Computed values

CrAu6In [P4/mmm], no spin / r2SCAN-L / density of states within about 0.4 eV of the Fermi level 1.023 states/eV per atom
AgTe2O5 [C2/c, no. 15] / rev-vdW-DF2 / density of states within about 0.4 eV of the Fermi level 0.249 states/eV per atom
CsNpAgS3 [Cmcm, no. 63], under biaxial strain of +3.6% in the (001) plane, other dimensions fixed / DFT-PBEsol / density of states within about 0.4 eV of the Fermi level 1.008 states/eV per atom / spin polarisation near the Fermi level 100 % / largest spin moment on one atom 3.006 μB / energy relative to the unstrained cell 15.26 meV/atom / mean in-plane stress, positive in tension 2.378 GPa
Cu2GeSeTe2 [Cmc21, no. 36] / DFT (LDA) / density of states within about 0.4 eV of the Fermi level 0.341 states/eV per atom
NaFeH3 [P63/mmc], spins parallel / MGGAC / density of states within about 0.4 eV of the Fermi level 0.323 states/eV per atom / spin polarisation near the Fermi level -66.64 % / largest spin moment on one atom 2.097 μB
Fe5B2Si [I4/mcm], +2.4% uniaxial strain along [100], other dimensions held / DFT-PBEsol / density of states within about 0.4 eV of the Fermi level 0.916 states/eV per atom / spin polarisation near the Fermi level -41.36 % / largest spin moment on one atom 1.961 μB / energy relative to the unstrained cell 5.751 meV/atom / uniaxial stress, positive in tension 7.946 GPa
Hf3VS4Se4 [P-3m1, no. 164] / rev-vdW-DF2 / density of states within about 0.4 eV of the Fermi level 0.300 states/eV per atom / spin polarisation near the Fermi level 49.91 % / largest spin moment on one atom 1.191 μB
Cr6FePt5 [Immm, no. 71] / SCAN+rVV10 (remark: doubtful) / density of states within about 0.4 eV of the Fermi level 0.589 states/eV per atom / spin polarisation near the Fermi level 24.16 % / largest spin moment on one atom 2.799 μB
Al6N2P3Sb [Pm, no. 6] / SCAN / density of states within about 0.4 eV of the Fermi level 0.079 states/eV per atom
AgCr4MnSe8 [F-43m, no. 216] / DFT-r2SCAN / density of states within about 0.4 eV of the Fermi level 0.254 states/eV per atom / spin polarisation near the Fermi level 68.75 % / largest spin moment on one atom 4.261 μB
Nb4Co3Ni3Cu2 [Pm, no. 6], (001) in-plane biaxial strain of +1.6% / DFT-r2SCAN / density of states within about 0.4 eV of the Fermi level 1.222 states/eV per atom / energy relative to the unstrained cell 8.150 meV/atom / mean in-plane stress, positive in tension 6.220 GPa
TiAl2 [I41/amd], +1.5% biaxial strain in the (001) plane / DFT-PBEsol / density of states within about 0.4 eV of the Fermi level 0.465 states/eV per atom / energy relative to the unstrained cell 4.789 meV/atom / mean in-plane stress, positive in tension 3.391 GPa
Fe4CoNi15 [P4/mmm, no. 123], pressure: 6 GPa / DFT-r2SCAN / density of states within about 0.4 eV of the Fermi level 0.709 states/eV per atom / spin polarisation near the Fermi level -60.08 % / largest spin moment on one atom 3.175 μB
ordered NiS0.5Se0.5 [P-4m2, no. 115] / SCAN / density of states within about 0.4 eV of the Fermi level 0.575 states/eV per atom
Ga2Al4N3As3 [P3m1, no. 156] / DFT-HSE06 / density of states within about 0.4 eV of the Fermi level 0.058 states/eV per atom
BaTa4S6 [P4/mmm, no. 123] / WC / density of states within about 0.4 eV of the Fermi level 0.316 states/eV per atom